According to PET-MAD-S 1.6 (machine-learned potential), Mo3NbHf2 in R-3m ((0001) plane strained biaxially by -2%) has an energy relative to the unstrained cell of 14.88 meV/atom and a mean in-plane stress, positive in tension of -6.529 GPa.

According to r2SCAN, Hg3CdS4 in R3m (uniaxial strain ∥ [11-20]: +2.4%, transverse dimensions constant) has an energy relative to the unstrained cell of 3.855 meV/atom and a uniaxial stress, positive in tension of 2.044 GPa.

According to PET-OMat-S (machine-learned potential), TaHfScO6 in P-31c ((0001) plane strained biaxially by -0.75%) has an energy relative to the unstrained cell of 1.636 meV/atom and a mean in-plane stress, positive in tension of -2.845 GPa.

At the PET-OMat-S+D3(BJ) (machine-learned potential) level, SnLa2Br2 in R-3m ((0001) plane strained biaxially by -2%) shows an energy relative to the unstrained cell of 3.973 meV/atom and a mean in-plane stress, positive in tension of -0.906 GPa.

At the MACE-MPA-0 (machine-learned potential) level, L12 GaFe3 (+2% uniaxial deformation along [110]) shows an energy relative to the unstrained cell of 1.354 meV/atom and a uniaxial stress, positive in tension of 1.568 GPa.

At the PET-OMAD-S+D3(BJ) (machine-learned potential) level, InSbSSe2 in P3m1 (uniaxial strain ∥ [11-20]: +1%, transverse dimensions constant) shows an energy relative to the unstrained cell of 0.707 meV/atom and a uniaxial stress, positive in tension of 0.948 GPa.

At the r2SCAN level, Sn2In5 in C2/m (uniaxial strain ∥ [100]: +1.5%, transverse dimensions constant) shows an energy relative to the unstrained cell of 1.245 meV/atom and a uniaxial stress, positive in tension of 1.022 GPa.

At the MEAM (force field) level, Ni2Co2Fe3Mn3 in P4mm ((001) plane strained biaxially by -2.25%) shows an energy relative to the unstrained cell of 7.955 meV/atom and a mean in-plane stress, positive in tension of -5.146 GPa.

According to PET-OMAD-S+D3(BJ) (machine-learned potential), Ga4CaO7 in C2/c (+1% uniaxial deformation along [010]) has an energy relative to the unstrained cell of 0.454 meV/atom and a uniaxial stress, positive in tension of 1.098 GPa.

According to MACE-MPA-0 (machine-learned potential), CrCsTe2 in R3m ((0001) plane strained biaxially by -1%) has an energy relative to the unstrained cell of 1.390 meV/atom and a mean in-plane stress, positive in tension of -0.674 GPa.

According to CHGNet 0.3.0 (machine-learned potential), α-AgGaO2 in R-3m (+1.6% uniaxial strain along [0001], other dimensions held) has an energy relative to the unstrained cell of 3.022 meV/atom and a uniaxial stress, positive in tension of 4.992 GPa.

At the SevenNet-l3i5 (machine-learned potential) level, ZnCuS2O8 in C2/m (+2.25% biaxial strain in (001), no Poisson relaxation) shows an energy relative to the unstrained cell of 5.850 meV/atom and a mean in-plane stress, positive in tension of 3.336 GPa.

At the PET-MAD-S 1.6+D3(BJ) (machine-learned potential) level, In3Ru in P4_2/mnm ((110) plane strained biaxially by -0.75%) shows an energy relative to the unstrained cell of 1.472 meV/atom and a mean in-plane stress, positive in tension of -1.458 GPa.

According to SevenNet-0 (machine-learned potential), Ga6PAs5 in C2 (+1% uniaxial deformation along [100]) has an energy relative to the unstrained cell of 0.500 meV/atom and a uniaxial stress, positive in tension of 0.691 GPa.

According to PET-OMat-S (machine-learned potential), Ga3Ir2Mg2 in C2/m ((001) plane strained biaxially by -2.4%) has an energy relative to the unstrained cell of 8.387 meV/atom and a mean in-plane stress, positive in tension of -3.383 GPa.

According to PBEsol, CaAgTeF in P4/nmm (-1% uniaxial strain along [001]) has an energy relative to the unstrained cell of 0.310 meV/atom and a uniaxial stress, positive in tension of -0.473 GPa.